formula & space group & method & calculated band gap [eV] \\
\hline
Al2Ga3N3As2 & C2 & MS-PBEl & 1.09 \\
La$_{5}$NO$_{2}$S$_{4}$ & C2/m & BEEF-vdW & 1.55 \\